Computed values

Task: estimate the r2SCAN+rVV10 result for trigonal CsZn2TlSb2 (space group P-3m1, trigonal).
Answer: electron mass (in the ab plane) 0.24 m_e and electron mass (along c) 0.34 m_e